| Crystal | System | Method | Remark | Shortest bond from adsorbate Cl to surface Zn [Å] | Shortest bond from adsorbate Al to surface F [Å] | Largest change in Al-Cl bond length on adsorption [Å] | Largest change in Al-C bond length on adsorption [Å] |
|---|---|---|---|---|---|---|---|
| AlMe2Cl adsorbed on fluorinated wurtzite ZnO(0001), with 5.6 bridging F per nm² | coverage 0.92 per nm², intact | r2SCAN+rVV10 | the slab has an unscreened polarization field; at best metastable, as a reacted form is lower in r2SCAN+rVV10; a bond of the surface opens | 2.53 | 1.75 | 0.227 | 0.024 |